Cd₆STe₅ [C222], neutral Vac_Te center (site 1 of 3), 24-atom cell by B1WC → calculated largest energy gap near the Fermi level 1.833 eV, calculated E_gap (HOMO-LUMO) 1.833 eV
IrSc₃O₆ [R3̄], neutral Vac_Sc center, 40-atom cell by GGA-PBEsol (remark: doubtful: two programs disagree under PBEsol) → calculated largest energy gap near the Fermi level 1.737 eV
Ni₅LiCs₄S₈ [P1], middle pair by HSE (remark: doubtful) → calculated largest energy gap near the Fermi level 1.375 eV
Zn₂PBr [I4̄2d], neutral Hᵢ center, 32-atom cell by LDA (remark: doubtful: the moment doesn't fit the electron count, so bands are partly filled on this k-mesh) → calculated largest energy gap near the Fermi level 1.016 eV, calculated E_gap (HOMO-LUMO) 0.000 eV
Al₃GaSb₄ [Pmm2], As_Sb center (next to 3 Al and 1 Ga), 1 in 16 by DD-RSH-CAM → calculated largest energy gap near the Fermi level 1.380 eV, calculated E_gap (HOMO-LUMO) 1.380 eV
Pt₄S₃Se₅, sheet by HISS → calculated largest energy gap near the Fermi level 2.383 eV, calculated E_gap (HOMO-LUMO) 2.383 eV
VRb₃CO₈ [Cm] by LDA+U → calculated largest energy gap near the Fermi level 2.466 eV, calculated E_gap (HOMO-LUMO) 2.466 eV
AlCa₂GeP [P2₁/m] by r2SCAN+D3(BJ)-ATM → calculated largest energy gap near the Fermi level 0.244 eV, calculated E_gap (HOMO-LUMO) 0.244 eV
Sn12GeSiO16 [P3m1], neutral Sn vacancy (site 3 of 4), 30-atom cell by HSE → calculated largest energy gap near the Fermi level 2.007 eV, calculated E_gap (HOMO-LUMO) 0.083 eV
Al₂InAs₃ [P3m1], P_As center (site 2 of 6), 1 in 24 by HSE → calculated largest energy gap near the Fermi level 1.660 eV, calculated E_gap (HOMO-LUMO) 1.660 eV
HfAgYS₄ [Imma], neutral Ag_Y center, 28-atom cell by DSH → calculated largest energy gap near the Fermi level 0.948 eV, calculated E_gap (HOMO-LUMO) 0.638 eV
In₂GeSiO₇ [Cm], Cd_In center, 1 in 6 by HSE → calculated largest energy gap near the Fermi level 3.602 eV, calculated E_gap (HOMO-LUMO) 0.341 eV, total spin magnetic moment of the cell 1 Bohr magnetons, highest spin magnetic moment among all atomic sites 0.268 Bohr magnetons